H4PbNCl3 (R3, rhombohedral), +2.25% shear strain between [1-100] and [0001] / DFT-PBEsol / lowest optical phonon frequency at Γ (imaginary shown as negative) 59.41 cm⁻¹ / relative permittivity ε_r (electronic contribution, averaged over directions) 3.640 / zero-frequency electronic refractive index (directional average) 1.908
Li4CuNBr2 (Immm, orthorhombic) / HISS / average volume per atom 17 A^3/atom
Pb3Zn2Se2Te3 (R3m, rhombohedral) / TM (remark: doubtful: the gap is so narrow that the bands may be inverted) / hole eff. mass (directional harmonic avg.) 0.333 m_e
CsRb2NbSe3Te (Cm, monoclinic) / DFT (r2SCAN) (remark: doubtful: the cell and its end members may not have kept one structure) / Rb3NbSe3Te–Cs3NbSe3Te mixing energy (R3m endmembers as reference) -2.491 meV per atom
1T-VSe2 (P-3m1), +2% uniaxial strain along [0001] / rVV10 / average volume per atom 21 A^3/atom
HgGeSb2 (R-3m) / hybrid DFT (HSE06) / lowest optical phonon frequency at Γ (imaginary shown as negative) 68.35 cm⁻¹
YPtAuAg (I-4m2, tetragonal) / DFT-PBEsol / Debye temperature from elastic constants 230.9 K
Cs2AgRhCl6 (Fm-3m, cubic) / DFT-PBEsol (remark: without LO-TO splitting) / ω_max(Γ) 303 cm⁻¹